1. adsorbed NH₃ on CoAl(110) (mixed Al/Co termination, AlCl precoverage 6.6 nm⁻²), 0.91 nm² cell: rev-vdW-DF2 d(N_ads–Co_surf), shortest 2.06 angstrom, maximum N-H bond length within the adsorbate 1.03 angstrom
2. otherwise H-covered Si(001)-2×1, reaction In(CH3)3(g) → In(CH3)2* + CH3* (dissociative adsorption) at neighbouring atoms of two dimers in one row (bare Si and bare Si), 2.36 nm² cell: r2SCAN+rVV10 (remark: not checked against measurements) E_rxn (product vs. separated reactants) -3.26 eV
3. O vacancy in the vicinity of the a-HfO₂/a-La₂O₃ interface, 0.5 Å into the amorphous HfO2 from interface 1, at a site bonded to 2 Hf + 2 La, Fermi level at the VBM of amorphous La2O3, against O2 molecules: DFT-r2SCAN (remark: one site in one model; a lower structure may be missing; not checked against measurements) defect formation energy in charge state +2 0.75 eV
4. a 2-atom W cluster on bare Si0.5Ge0.5(100), with buckled dimers (p(2×2)), lowest form found, including any reaction with the surface: DFT-PBEsol (remark: the same calculation in r2SCAN+rVV10 missed its lab check; may include a change of the surface itself; it reacts with the surface, and a lower structure may well be missing) −E_form per atom of the adsorbed cluster, relative to isolated adatoms (positive = stable) 0.68 eV
5. t-Hf₀.₅Zr₀.₅O₂ (P42/nmc) doped with N and F at 3.12% and 3.12% of the anion positions, respectively, stress-free, one quasi-random Hf16Zr16O60N2F2 cell: DFT-HSE06 (remark: not checked against measurements; the tetragonal cell is distorted, and is tetragonal only on average) pseudocubic short-axis length 5.086 angstrom, intermediate pseudocubic lattice parameter 5.097 angstrom, largest of the three pseudocubic cell lengths 5.222 angstrom
6. aqueous-phase reaction of two molecules of HF with the low-k SiCOH model cluster Si(OH)₂F–CH₃ that breaks the Si–C bond, 3 further explicit waters, etchant at 1 mol/L, its parts already together, a second alternative to the lowest path found, associative path: LC-ωPBE-D3(BJ)/SMD//B3LYP-D4 (remark: this method missed its lab check) free energy of activation ΔG_act (25 °C, max. rise from reactants or any prior minimum) 158.1 kJ/mol
7. a 3-atom Nb cluster on β-Si3N4(10-10) with 4.5 NH2 and 4.5 NH per nm², lowest form found, unreacted with the surface: rev-vdW-DF2 (remark: the same calculation in r2SCAN+rVV10 missed its lab check; rests on an intact structure that is metastable against reacting with the surface; the program warned about an electronic state; the flat form isn't level) average energy per atom needed to remove all atoms of the cluster from the surface to vacuum as free atoms 4.28 eV
8. H at an interstitial site in amorphous In-W-Zn oxide (In:W:Zn = 3:1:2 at. ratio): DFT-HSE06 (remark: a learned potential made the glass; not checked against measurements; in r2SCAN it would probably ionise first at some sites) site-to-site variation (standard deviation) of the lowest single-step migration energy, H moving among metals at charge -1 0.34 eV